Computed values

Within DFT-r2SCAN, Nb3RhN (Cmcm, No. 63) is found to have a spectral extent of optical hyperbolicity of 0.00 eV and a ⟨ε2^inter⟩ (800–2500 nm) of 55.

WRh5 (Cmmm, No. 65) was studied in DFT-r2SCAN, where its spectral extent of optical hyperbolicity equals 0.00 eV and its ⟨ε2^inter⟩ (800–2500 nm) equals 88.

Within DFT-r2SCAN, Ti6VIr5 (Cmmm, No. 65) is found to have a spectral extent of optical hyperbolicity of 0.00 eV and a ⟨ε2^inter⟩ (800–2500 nm) of 43.

Sr6As3O2 (I4/mmm, No. 139) was studied in r2SCAN+rVV10, where its spectral extent of optical hyperbolicity equals 0.15 eV and its ⟨ε2^inter⟩ (800–2500 nm) equals 4.6.

LaMg5 (P6/mmm, No. 191) was studied in DFT-r2SCAN, where its spectral extent of optical hyperbolicity equals 0.00 eV and its ⟨ε2^inter⟩ (800–2500 nm) equals 45.

SrIrPdAl2 (P4/nmm, No. 129) was studied in DFT-r2SCAN, where its spectral extent of optical hyperbolicity equals 0.00 eV and its ⟨ε2^inter⟩ (800–2500 nm) equals 37.

LaNb2N4 (Cmcm) was studied in DFT-r2SCAN, where its spectral extent of optical hyperbolicity equals 0.60 eV and its ⟨ε2^inter⟩ (800–2500 nm) equals 4.3.

Sc6Ni5Pd (Cmmm, No. 65) was studied in DFT-r2SCAN, where its spectral extent of optical hyperbolicity equals 0.00 eV and its ⟨ε2^inter⟩ (800–2500 nm) equals 11.

YTe2S (Cmcm, No. 63) was studied in r2SCAN+rVV10, where its spectral extent of optical hyperbolicity equals 2.21 eV and its ⟨ε2^inter⟩ (800–2500 nm) equals 9.6.

Ca3Ru2Zn9 (Immm) was studied in DFT-r2SCAN, where its spectral extent of optical hyperbolicity equals 0.00 eV and its ⟨ε2^inter⟩ (800–2500 nm) equals 48.

Sr4Pt2Bi5 (P2/m, No. 10) was studied in r2SCAN+rVV10, where its spectral extent of optical hyperbolicity equals 0.00 eV and its ⟨ε2^inter⟩ (800–2500 nm) equals 30.

Within r2SCAN+rVV10, SrSbF (P2_1/m, No. 11) is found to have a spectral extent of optical hyperbolicity of 1.64 eV and a ⟨ε2^inter⟩ (800–2500 nm) of 32.

Within DFT-r2SCAN, SrIrSi3 (I4mm, No. 107) is found to have a spectral extent of optical hyperbolicity of 0.00 eV and a ⟨ε2^inter⟩ (800–2500 nm) of 44.

Within DFT-r2SCAN, Pd5Sb2Se2 (C2/m, No. 12) is found to have a spectral extent of optical hyperbolicity of 0.00 eV and a ⟨ε2^inter⟩ (800–2500 nm) of 52.

Within DFT-r2SCAN, ErPtAl (Pnma) is found to have a spectral extent of optical hyperbolicity of 0.00 eV and a ⟨ε2^inter⟩ (800–2500 nm) of 37.

YMgZn17 (R3m, No. 160) was studied in DFT-r2SCAN, where its spectral extent of optical hyperbolicity equals 0.00 eV and its ⟨ε2^inter⟩ (800–2500 nm) equals 76.

Rh4Sn3Bi (Pm) was studied in DFT-r2SCAN, where its spectral extent of optical hyperbolicity equals 0.00 eV and its ⟨ε2^inter⟩ (800–2500 nm) equals 25.

Sc5Pd2Pt5 (C2/m, No. 12) was studied in DFT-r2SCAN, where its spectral extent of optical hyperbolicity equals 0.00 eV and its ⟨ε2^inter⟩ (800–2500 nm) equals 44.

Within DFT-r2SCAN, La3Ni4Ge2 (C2/m) is found to have a spectral extent of optical hyperbolicity of 0.00 eV and a ⟨ε2^inter⟩ (800–2500 nm) of 40.

Within DFT-r2SCAN, CaAg6Sn6 (Immm, No. 71) is found to have a spectral extent of optical hyperbolicity of 0.00 eV and a ⟨ε2^inter⟩ (800–2500 nm) of 56.

ordered AuSn0.5Ge0.5 (R-3m, No. 166) was studied in DFT-r2SCAN, where its spectral extent of optical hyperbolicity equals 0.00 eV and its ⟨ε2^inter⟩ (800–2500 nm) equals 22.

Within DFT-r2SCAN, CaAu6Si2 (P4/mmm, No. 123) is found to have a spectral extent of optical hyperbolicity of 0.00 eV and a ⟨ε2^inter⟩ (800–2500 nm) of 30.

KLi2Ga2Ge2 (R-3m, No. 166) was studied in DFT-r2SCAN, where its spectral extent of optical hyperbolicity equals 0.00 eV and its ⟨ε2^inter⟩ (800–2500 nm) equals 5.5.

Within DFT-r2SCAN, MgZrIr2 (P4/mmm, No. 123) is found to have a spectral extent of optical hyperbolicity of 0.00 eV and a ⟨ε2^inter⟩ (800–2500 nm) of 40.

Sr2Ni2Cu (R-3m) was studied in r2SCAN+rVV10, where its spectral extent of optical hyperbolicity equals 0.00 eV and its ⟨ε2^inter⟩ (800–2500 nm) equals 25.

Within DFT-r2SCAN, BaAuGa2Ge (P4mm) is found to have a spectral extent of optical hyperbolicity of 0.00 eV and a ⟨ε2^inter⟩ (800–2500 nm) of 40.

PdPtSn2 (P2_1/m, No. 11) was studied in DFT-r2SCAN, where its spectral extent of optical hyperbolicity equals 0.00 eV and its ⟨ε2^inter⟩ (800–2500 nm) equals 43.

Within DFT-r2SCAN, LaNiCu4 (P-6m2, No. 187) is found to have a spectral extent of optical hyperbolicity of 0.00 eV and a ⟨ε2^inter⟩ (800–2500 nm) of 52.

Sr2PdZn3 (Fmmm, No. 69) was studied in DFT-r2SCAN, where its spectral extent of optical hyperbolicity equals 0.00 eV and its ⟨ε2^inter⟩ (800–2500 nm) equals 29.

Within DFT-r2SCAN, BaLaPd2Ga2 (P-3m1, No. 164) is found to have a spectral extent of optical hyperbolicity of 0.00 eV and a ⟨ε2^inter⟩ (800–2500 nm) of 37.

Within DFT-r2SCAN, Li3Ag4Zn2 (P-3m1) is found to have a spectral extent of optical hyperbolicity of 0.00 eV and a ⟨ε2^inter⟩ (800–2500 nm) of 34.

Within DFT-r2SCAN, La4MgAg3 (Pmmm, No. 47) is found to have a spectral extent of optical hyperbolicity of 0.00 eV and a ⟨ε2^inter⟩ (800–2500 nm) of 31.